Formula & System & Method & Remark & Result \\
\hline
gaseous ZrF2Cl & name: chlorodifluorozirconium & binary-encounter-Bethe (BEB) theory on Hartree-Fock orbitals with an ωB97M-V threshold & not checked against measurements; Hartree-Fock's electronic state may differ from DFT's & total electron ionization cross section at 70 eV 8.46 Å²; total electron ionization cross section at 100 eV 8.57 Å²; total electron ionization cross section at 200 eV 7.25 Å²; total electron ionization cross section at 500 eV 4.50 Å²; total electron ionization cross section at 1000 eV 2.80 Å² \\
amorphous HfO$_{2}$ with 6.7×10¹⁴ OH/cm² & reaction [C2H5S]* + HfCp(NMe2)3 → NMe2* + [C2H5S]Hf(C5H5)(NMe2)2 (HfCp(NMe2)3 = (cyclopentadienyl)tris(dimethylamido)hafnium) at a full inhibitor layer of ethanethiol (bound by EtSH + OH* → C2H5S* + H2O; 3.3 per nm²), lateral cell area: 1.19 nm² & r2SCAN+rVV10 & not checked against measurements; one patch of a glass that a learned potential made & reaction energy from the separated reactants to the adsorbed products -0.57 eV \\
amorphous InGaZnO4 & Ga atom (bonded to 4 O at 1.86 to 1.93 Å), defect-free, quenched sample 4 & r2SCAN with semicore states & such values missed their lab check; a learned potential made the glass & ⁷¹Ga NMR quadrupolar coupling parameter C_Q 15.4 MHz \\
Mg on Ga's site near the interface of amorphous Al2O3 on amorphous InGa3Zn2O8 & 2.3 Å into the amorphous InGa3Zn2O8 from interface 1 & HSE06 & one site in one model; the glass itself may hold the carrier; this method missed its lab check & trap energy E$_{T}$ − E$_{V}$ for the 0/-1 transition, with respect to the a-InGa$_{3}$Zn$_{2}$O$_{8}$ valence band 0.96 eV \\
bare platinum(111) & tricarbonyl(trimethylenemethane)ruthenium adsorbed on a full inhibitor layer of trimethoxy(propyl)silane (bound by Si(nPr)(OMe)3 → SiC6H15O3* + ½ H2; 1.8 per nm²), less one molecule per cell,, lateral cell area: 1.67 nm² & transition-state theory on optB88-vdW//r2SCAN+rVV10 & not checked against measurements; with estimated vibrations & E$_{a}$(molecular desorption, 250 °C) in the Arrhenius rate law 3.29 eV; 150 °C rate constant for desorption as the intact molecule, as log10(k/s⁻¹) -20.3; 250 °C rate constant for desorption as the intact molecule, as log10(k/s⁻¹) -12.8; 350 °C rate constant for desorption as the intact molecule, as log10(k/s⁻¹) -7.7 \\
single In-for-Co substitution 3.0 Å under the mixed Co–Si termination of CoSi(100) & - & RPBE on rescaled rev-vdW-DF2 geometries & the same calculation in rev-vdW-DF2 missed its lab check on pure metals; metastable, as a structure with a displaced host atom lies over 1 eV lower & seg. energy (ref. like site at depth 4.3 Å, negative favors this site) -0.61 eV \\
an isolated pair of neutral Ne and I atoms & lowest electronic state found, positive if the I end is positive & scalar-relativistic r2SCAN & - & dipole moment μ at an interatomic distance of 1.1 Å -1.74 D; dipole moment μ at an interatomic distance of 1.2 Å -2.15 D; dipole moment μ at an interatomic distance of 1.3 Å -2.50 D; dipole moment μ at an interatomic distance of 1.4 Å -2.81 D; dipole moment μ at an interatomic distance of 1.5 Å -2.99 D; dipole moment μ at an interatomic distance of 1.6 Å -2.94 D \\
gaseous WO(NH2)⁻ & triplet, anion of: amidooxotungsten & r2SCAN-D4//ωB97X-D3(BJ) & the singlet is spin-contaminated, so the true gap is probably about twice this; a ground state's spin is unsure & ΔE(triplet → singlet) excluding zero-point energy -0.02 eV \\
the reaction HCN* → CN* + H* on Rh(111) & - & RPBE//rev-vdW-DF2 & not checked against measurements & ΔE$_{r}$ (each adsorbed species calculated separately) 0.04 eV \\
amorphous InGaO_x (In/Ga = 2/1) & Ga atom (bonded to 4 O; to 5 O without the defect; 3.22 Å from the defect) at an O vacancy holding one H (charge -1; as H on metal; the missing O was bonded to 2 In and 1 Ga; nearest metals In at 1.8 Å, In at 2.2 Å, Ga at 2.9 Å, Ga at 3.2 Å and Ga at 3.2 Å) & r2SCAN & such values missed their lab check; a learned potential made the glass; it may ionize in a larger cell; metals trap two of the electrons, and in HSE06 such forms are almost never as stable as charge +1; the sign means little, as η is near 1 & ⁷¹Ga NMR quadrupolar coupling parameter C_Q -17.9 MHz; asymmetry parameter of the nuclear quadrupole interaction 0.97 \\
polar orthorhombic (Pca21) ZrO2 with Ca on 3.12% of the cation sites and compensating vacancies on 1.56% of the O sites & (111) film at +1% biaxial strain, one quasi-random Zr31CaO63 cell, uniform polarization reversal with oxygen crossing the cation planes, through Pbcm & r2SCAN+rVV10 & this method missed its lab check; real films switch at far lower fields & intrinsic coercive field from max. dE/dP along the path, forward switching 16.1 MV/cm; backward-switching intrinsic E$_{c}$, from the steepest gradient of the energy–polarization path 14.5 MV/cm \\
gaseous NHF⁺ & singlet, cation of: fluorohydridonitrogen & ωB97M-V//ωB97X-D3(BJ) & a ground state's spin is unsure & E$_{el}$(S = 1) − E$_{el}$(S = 0) 0.26 eV \\
wurtzite ZnO alloyed with Be at 25% of the cation sites & (0001) film, +1% biaxial strain, one Zn$_{36}$Be$_{12}$O$_{48}$ SQS, single-domain & r2SCAN+rVV10 & this method missed its lab check & out-of-plane d$_{33}$,f of a substrate-clamped film 5.65 pm/V \\
Mg-doped polar orthorhombic HfO$_{2}$ (Pca2₁) with Mg on 3.12% of cation sites and charge-compensating vacancies on 1.56% of O sites & (001) film, 0% biaxial strain, Hf$_{31}$MgO$_{63}$ SQS cell, homogeneous polarization switching with polar and spacer layers interchanged & r2SCAN+rVV10 & this method missed its lab check; real films switch at far lower fields & intrinsic coercive field from max. dE/dP along the path, forward switching 19.9 MV/cm; backward-switching intrinsic E$_{c}$, from the steepest gradient of the energy–polarization path 22.7 MV/cm \\
the aqueous cleavage of the Nb-O bond of NbO(OH)2-ONbO(OH)2 (a cluster model of Nb2O5) by OH⁻ & 3 further explicit waters, etchant at 1 mol/L, hydrolysis & ωB97M-V/SMD//B3LYP-D4 & this method missed its lab check; the metal has fewer neighbors than in many solids, so may react far more easily than its film; the metal may hold too few waters; ωB97M-V's barriers on metals are below measured ones; forms with a further bridge, which can be much lower, were left out & gas-phase electronic contribution to ΔG‡ at 25 °C 26.1 kJ mol⁻¹; continuum solvation contribution to ΔG‡ at 25 °C 35.3 kJ mol⁻¹; vibrational zero-point term in the activation Gibbs energy at T = 25 °C -0.2 kJ mol⁻¹; thermal contribution to the activation enthalpy (excluding zero-point energy) at 25 °C -3.3 kJ mol⁻¹; −TΔS‡ at 25 °C 4.2 kJ mol⁻¹ \\
a-Si$_{3}$N$_{4}$ slab terminated by NH$_{2}$ (4.3 nm⁻²) and NH (4.3 nm⁻²) & reaction [C5H7O2]* + MoCl5 → Cl* + [C5H7O2]MoCl4 at a full inhibitor layer of acetylacetone (enol) (bound by Hacac + NH2* → C5H7O2* + NH3; 3.4 per nm²), lateral cell area: 1.16 nm² & r2SCAN+rVV10 & not checked against measurements; a higher saddle may lie on the way; from a constrained structure, not a true saddle; its edge-sharing tetrahedra may be unusually reactive; one patch of a glass that a learned potential made; the slab has a lower form & saddle-point energy relative to the isolated reactants 2.57 eV; reaction barrier from the adsorbed state 4.07 eV \\